Calculated properties

Lu4Ni3O9 [P-1, triclinic] | r²SCAN (remark: the magnetic order is undecided) | largest atomic moment: 1.61 μB | magnetisation: 0.13 T | lead of parallel spins over the best other order: -60 meV per magnetic atom